According to binary-encounter-Bethe (BEB) theory on G0W0 levels//ωB97X-D3(BJ), gaseous Hnacnac (name: N,N'-dimethyl-2,4-pentanediimine (enamine)) (remark: not checked against measurements) has a σ_ion (total, electron impact, 50 eV) of 23.4 Å², a σ_ion (total, electron impact, 70 eV) of 24.7 Å², a σ_ion (total, electron impact, 100 eV) of 23.9 Å², a σ_ion (total, electron impact, 200 eV) of 18.9 Å², a σ_ion (total, electron impact, 500 eV) of 11.0 Å² and a σ_ion (total, electron impact, 1000 eV) of 6.66 Å².

At the LAK on r2SCAN geometries level, an In atom (bonded to 5 O; 2.59 Å from the defect) at two interstitial H from a split H2 (charge 0; as one H on metal and a hydroxyl; the metals nearest to either H are Zn at 1.6 Å, Zn at 2.4 Å, Zn at 2.5 Å, In at 2.6 Å and In at 2.7 Å) in amorphous InZnO_x (In/Zn = 1/5) (remark: such values missed their lab check, which had only other elements; a learned potential made the glass; includes a lasting rearrangement of the glass) shows a C_Q(¹¹⁵In) of 252 MHz.

At the r2SCAN on HSE06 geometries level, niobium incorporated on the gallium sublattice (Nb_Ga) in beta-Ga₂O₃ (charge +1, spin 1/2, on the Ga site with 6 O at a mean 2.00 Å, about Cs symmetry, nucleus: Nb with 6 O at 1.97 to 2.14 Å, part of the defect and with the most spin) (remark: not checked against measurements) shows a ⁹³Nb quadrupole coupling constant e²Qq/h of 48.6 MHz.

According to optB88-vdW//rev-vdW-DF2, the reaction 3 MoO2Br2(g) + (CH3)3CNH2(g) → MoN(s) + 2 MoOBr3(g) + 4 CO(g) + 11/2 H2(g) (remark: this method missed its lab check, putting depositions too far uphill) has a reaction energy (electronic) of 8.41 eV, a Gibbs free energy of reaction at 200 °C and 1 bar partial pressure of each gas of 2.11 eV, a Gibbs free energy of reaction at 300 °C and 1 bar partial pressure of each gas of 1.07 eV and a Gibbs free energy of reaction at 400 °C and 1 bar partial pressure of each gas of 0.02 eV.

According to r2SCAN, an H atom (of a hydroxyl; nearest O at 0.991 and 1.56 Å; its O has Ga at 1.92 Å (which has 4 O), Ga at 2.13 Å (5 O), In at 2.42 Å (6 O)) at interstitial H (charge -1; as a hydroxyl; nearest metals Ga at 2.4 Å, Ga at 2.5 Å, Ga at 2.6 Å, Ga at 2.6 Å and In at 2.8 Å) in amorphous InGaO_x (In/Ga = 1/2) (remark: such values missed their lab check, which had only other elements; a learned potential made the glass; metals trap two of the electrons, and in HSE06 such forms are almost never as stable as charge +1; includes a lasting rearrangement of the glass) has a nuclear quadrupole coupling constant C_Q of ²H of 0.203 MHz and a η (EFG) of 0.09.

At the PBEsol level, an ordered alloy with Te substituting for 1 of 8 N atoms in AlN in P6₃mc (wurtzite phase, neutral Al₈N₇Te cell with P3m1 symmetry, under uniaxial tensile stress in the [0001] direction) (remark: not checked against measurements; the structure may change to another form before the highest stress; earlier instabilities weren't tested; the guest probably rearranges at a first, lower peak) shows an ideal tensile strength (a later, higher peak of the true stress) of 23.7 GPa.

At the BEEF-vdW on rescaled rev-vdW-DF2 geometries level, Ni-terminated δ-Ni₂Si(100) with H substituted for one Ni atom 0.7 Å below the surface (cell axes b < a < c, H displaced to one side of the vacancy, counting the cost of forming it) (remark: the same calculation in rev-vdW-DF2 missed its lab check on pure metals; the clean slab may be magnetic) shows an energy to substitute H for Ni, with H from ½ H₂(g) and Ni returned to ferromagnetic Ni(s) of 0.80 eV.

At the r2SCAN+rVV10 level, interstitial iron (Feᵢ) in tetragonal MgZnSe₂ in P-4m2 (alloy with ordered site occupancies) (remark: a lower state may be missing) shows a local magnetic moment on the Fe atom in charge state +1, within its PAW sphere of 2.83 μ_B and a local magnetic moment on the Fe atom in charge state 0, within its PAW sphere of 2.26 μ_B.

At the optB86b-vdW level, a heterostructure of monolayer Bi₂Se₃ on polar monolayer α-In₂Se₃ (1×1 on 1×1 supercell, polar layer strained to match, on reversing its polarization from pointing away from Bi₂Se₃ to pointing toward it) (remark: not checked against measurements; sensitive to the choice of valence shells) shows an energy difference per unit area (final minus initial) of 1.52 meV/Å².

At the r2SCAN level, chromium diffusion by exchange with a vacancy in hexagonal Ti₃SiC₂ in P6₃/mmc (Si-site substitutional–vacancy pair, vacancy also on the Si site) (remark: this method missed its lab check) shows an activation energy of diffusion at a fixed vacancy concentration of 0.83 eV.

According to r2SCAN+rVV10, Cl adsorbed on clean InP(110), coverage 5.4 nm⁻² (surface unit cell of 1.47 nm²) (remark: a rebuilt layer, which a real surface needn't reach) has an avg. Bader partial charge, added Cl on 2 In of -0.62 e and a mean length of the Cl-In bonds formed by added Cl with In coordination number 2 of 2.557 Å.

According to ωB97M-V//ωB97X-D3(BJ), the gas-phase protolysis Ru(CH2CHCH2)2(cod) + N2H4 → Ru(CH2CHCH2)(NH2NH)(cod) + CH3CHCH2 (cod: 1,5-cyclooctadiene) (remark: this method missed its lab check on activation energies; a far lower saddle may exist) has a H(TS) − H(separated reactants) at 298 K on the singlet (S = 0) surface of 99.5 kJ/mol.

According to r2SCAN, an extra W atom in amorphous GeSe (charge +3, Fermi level at mid-gap, mean over cells' lowest sites) (remark: not checked against measurements; a learned potential made the glass) has a solution energy relative to bulk W of 1.91 eV and an E_sol (ref. free W atom) of -6.01 eV.

According to r2SCAN+rVV10 on r2SCAN geometries, an Ir atom dissolved interstitially in amorphous MgAl₂O₄ (charge +3, Fermi level at the gap centre, ⟨lowest-energy site⟩ averaged over the simulation cells) (remark: not checked against measurements; a learned potential made the glass) has a solution energy relative to bulk Ir of 6.01 eV and an E_sol (ref. free Ir atom) of -1.57 eV.

According to TASK, Si replacing C near the interface between nitrided SiO₂ and the 4H-SiC(11-20) substrate (on the 4H-SiC side, 6.8 Å from interface 2, site with 4 Si nearest neighbors) (remark: one site in one model; the same calculation in HSE06 missed its lab check) has a +1/0 trap level above the valence band edge of 4H-SiC of 0.07 eV.

At the r2SCAN+rVV10//rev-vdW-DF2 level, gaseous ZnC10H15 in the saturated vapor over solid Zn2(C5Me5)2 (molecular crystal, space group P-1, 2 formula units per primitive cell) (remark: the same calculation in rev-vdW-DF2 missed its lab check on differences between like compounds; melting and decomposition are ignored; a very soft mode may overstate the entropy and pressure) shows a molar fraction at a saturation vapour pressure of 1 Torr of 3.8e-11.

At the r2SCAN with half a core hole level, an O atom (neighbours Ga at 1.85 Å (which has 4 O), In at 2.07 Å (6 O), In at 2.18 Å (6 O), In at 2.39 Å (6 O)) in amorphous InGaO_x (In/Ga = 2/1) (non-defective cell, melt-quench realization 7, spectrum broadened by 1 eV, photon energies calibrated using the experimental ZnO peak) (remark: such values missed their lab check; a learned potential made the glass) shows an onset energy of the oxygen K-edge NEXAFS spectrum at the 0.25 Mb level of 532.23 eV, an O K-edge XAS centroid (528–548 eV) of 539.06 eV, an O K-edge NEXAFS peak position (1st of 3) of 534.2 eV, an E_peak (O K-edge XAS, 2nd of 3 peaks) of 538.8 eV and an energy position of peak 3 of 3 in the O K-edge absorption spectrum of 546.1 eV.

According to RPBE on r2SCAN geometries, tin incorporated on the palladium sublattice (Sn_Pd) in hexagonal Pd₂Si in P-62m (lowest-energy inequivalent site, rich limits bounded by the elemental phases or spontaneous vacancy formation, competing compounds not considered) (remark: not checked against measurements) has a Sn impurity formation energy in the Pd-rich limit, referenced to bulk Sn of 1.26 eV and a Sn impurity formation energy in the Si-rich limit, referenced to bulk Sn of 0.27 eV.

At the r2SCAN+rVV10 level, a Si atom (bonded to 2 Cl, and to 3 Mo of the surface) of intact adsorbed SiCl2 on bare (110)-oriented molybdenum surface (coverage 0.89 × 10¹⁴ cm⁻²) (remark: at best metastable, as a reacted form is lower) shows a shortest Si–Cl bond length of 2.18 Å, a longest Si–Cl bond of 2.23 Å, a shortest adsorbate–surface Si–Mo distance of 2.40 Å, a longest Si–Mo bond length to the surface of 2.72 Å and a height above the topmost non-hydrogen atom of the adsorbate-free surface of 2.0 Å.

At the HSE06 on r2SCAN geometries level, an In atom (neighbours O at 2.10, 2.17, 2.18, 2.20, 2.33 and 2.49 Å; nearest metal Zn at 3.01 Å; 2.93 Å from the defect) at interstitial H (charge +1; as a hydroxyl; nearest metals Zn at 2.5 Å, In at 2.8 Å, In at 2.9 Å, In at 3.0 Å and In at 3.0 Å) in amorphous In-Ga-Zn oxide (In:Ga:Zn = 10:1:1) (remark: such values missed their lab check, which had only other elements; a learned potential made the glass; the structure isn't a minimum in HSE06; includes a lasting rearrangement of the glass) shows a C_Q(¹¹⁵In) of 139 MHz and a η (EFG) of 0.68.

At the TASK on r2SCAN geometries level, 3.0×10²¹ cm⁻³ Pb-doped SiC (polytype 4H, P63mc, C-site dopant fraction 6.25%) (charge-neutral periodic doping, hexagonal site bonded to 4 silicon atoms, cell fixed to the undoped r2SCAN lattice, dopant site symmetry 3m, no spin-orbit interaction) (remark: not checked against measurements; the structure may be peculiar to so small a cell; another form is close in energy, and other methods may prefer it; the doped cell is a semimetal; the conduction band edge is ill-defined) shows a shift of the lowest split CBM level upon doping of -3.246 eV, a fraction of conduction-band-edge spectral weight in the lowest of the split levels of 8 %, a ΔE of the second-lowest split CBM level (doped minus undoped) of -0.284 eV, a spectral weight of the second-lowest level of the split conduction band edge of 15 %, an energy shift upon doping of the third-lowest level of the split conduction band minimum of 0.090 eV and a spectral weight of the third-lowest level of the split bottom of the conduction band of 34 %.

At the PW6B95-D3(BJ)//ωB97X-D3(BJ) level, the gas-phase abstraction Rh(acac)(cod) + CH3 → Rh(cyclo[CH2CH2CHCHCH2CHCHCH])(acac) + CH4 (acac: acetylacetonate, cod: 1,5-cyclooctadiene) (remark: the same calculation in ωB97M-V missed its lab check on activation energies) shows a ΔH‡(298 K) relative to separated reactants on the doublet surface of 22.5 kJ/mol.

At the LAK on r2SCAN geometries level, an H atom (neighbours Ga at 1.63 Å (which has 3 O), In at 1.99 Å (4 O); nearest O at 2.45 and 2.65 Å) at an O vacancy holding one H (charge 0; as H on metal; the missing O was bonded to 1 In and 2 Ga; nearest metals In at 2.1 Å, Ga at 2.1 Å, Ga at 2.2 Å, Ga at 3.1 Å and In at 3.4 Å) in amorphous InGaO_x (In/Ga = 1/1) (remark: a learned potential made the glass; this form is never the stable one in HSE06) shows an atomic s spin population ρs in the PAW sphere of 0.007 electrons.

According to ωB97M-V/SMD//B3LYP-D4, the aqueous reaction of water with the GeO₂ model cluster Ge(OH)₃-OGe(OH)₃ that breaks the Ge–O bond (A-type (associative) path, +1 explicit H2O, neat water) (remark: this method missed its lab check) has a Gibbs energy change ΔG for forming the prereaction complex from the separated reactants at 25 °C of 10.6 kJ/mol, a free energy ΔG of the reaction intermediate referenced to infinitely separated reactants (adduct, 25 °C) of 29.9 kJ/mol, a G_rel of the second TS (Ge–O bond rupture with 2 H transfers, 25 °C, isolated reactants = 0) of 71.4 kJ/mol and a ΔG(separated reactants → product complex) at 25 °C of 18.5 kJ/mol.

According to r2SCAN, Pdᵢ diffusion in zircon-type ZrSiO₄ (path: the lowest for long-range travel along one line, charge 0) (remark: a rival form or path lies close; not checked against measurements) has a migration barrier at a hydrostatic volumetric strain of -1.5% of 0.058 eV, a migration barrier at a hydrostatic volumetric strain of +1.5% of 0.066 eV, a migration energy at -2% biaxial strain in the (001) plane of 0.063 eV, a lowest migration barrier over all orientations with uniaxial stress along [100] giving -1% strain of 0.080 eV and a lowest migration barrier over all orientations with uniaxial stress along [100] giving +1% strain of 0.077 eV.

At the HSE06 ΔSCF on r2SCAN geometries level, a Zn atom (neighbours O at 1.97, 1.99 and 2.03 Å; H at 1.59 Å; nearest metal Zn at 2.75 Å; 1.59 Å from the defect) at an O vacancy with one H 3.9 Å away (charge -1; as H on metal; the missing O was bonded to 1 In and 3 Zn; the metals nearest to the vacant site are Zn at 1.5 Å, Zn at 1.7 Å, Zn at 1.8 Å, Zn at 2.6 Å and Zn at 2.9 Å) in amorphous In-Zn oxide (In:Zn = 1:3) (remark: not checked against measurements; a learned potential made the glass; metals trap two of the electrons, and in HSE06 such forms are almost never as stable as charge +1; without the cell's charged background, about 0.2 eV higher per unit of positive charge) shows an EB(Zn 2p) − ⟨EB(Zn 2p, defect-free film)⟩ of -0.16 eV.

According to G0W0@ωB97X-D3(BJ)//ωB97X-D3(BJ), gaseous InH2(AsH3) (name: (arsine)dihydridoindium) (remark: not checked against measurements) has an EB of occupied level 7 (numbered from the HOMO, degenerate levels grouped) of 14.1 eV, an EB of occupied level 8 (numbered from the HOMO, degenerate levels grouped) of 14.1 eV, an EB of occupied level 9 (numbered from the HOMO, degenerate levels grouped) of 21.7 eV and an EB of occupied level 10 (numbered from the HOMO, degenerate levels grouped) of 23.7 eV.

According to r2SCAN+rVV10, a surface Pd atom (bonded to 9 Pd, and to C of the adsorbate; 0.2 Å above the adsorbate-free surface's top heavy atom) beside intact adsorbed pyridine on bare (111)-oriented palladium surface (coverage 0.95 × 10¹⁴ cm⁻²) has a smallest bond length d(Pd–Pd) of 2.76 Å, a max. Pd-Pd bond distance of 2.86 Å and a surface–adsorbate Pd–C bond length of 2.19 Å.

At the r2SCAN-D4//ωB97X-D3(BJ) level, gaseous S(NHMe)(NEtMe) (name: (ethylmethylamido)(methylamido)sulfur) (remark: not checked against measurements; the ion is at best metastable) shows an electron affinity (adiabatic, anion in loosely held pieces) of -0.37 eV and a vertical detachment energy of the anion (weakly bound fragments) of 1.94 eV.

At the HISS level, a silicon vacancy (V_Si) in the vicinity of the Si(001)-Si₃N₄ interface (5.4 Å into Si from interface 1, 4-fold Si-coordinated site) (remark: one site in one model; one charge is only metastable; the same calculation in HSE06 missed its lab check) shows a (-1/-2) charge transition level above the Si VBM of 1.48 eV.

At the harmonic transition-state theory on optB88-vdW//rev-vdW-DF2 level, the bond-breaking step that turns adsorbed HN(CH₃)₂ into adsorbed CH₃NHCH₂ plus hydrogen adatom on Co/Si-terminated CoSi₂(110) (remark: the same calculation in rev-vdW-DF2 missed its lab check on barriers) shows a log10 k_fwd (s⁻¹) at 200 °C of 2.2, a log10 k_fwd (s⁻¹) at 300 °C of 4.0, a log10 k_fwd (s⁻¹) at 400 °C of 5.3, a common logarithm of the rate constant of the back reaction in s⁻¹ per site, at 300 °C and unit coverages of 3.4 and a log10 γ at 300 °C, γ = reaction probability per gas-surface collision of -2.6.

At the HSE06 (relaxed in HSE06) + transition-state theory with r2SCAN prefactors level, interstitial H in amorphous InGaZnO4 of low density (5.24 g/cm³) (168-atom sample no. 2) (remark: a learned potential made the glass; the activation energy is too high, to judge by measurements) shows a log D (base 10, D in cm²/s) for the +1 charge state at 100 °C of -14.7, a log D (base 10, D in cm²/s) for the +1 charge state at 200 °C of -12.1, a log D (base 10, D in cm²/s) for the +1 charge state at 300 °C of -10.5 and a log D (base 10, D in cm²/s) for the +1 charge state at 400 °C of -9.3.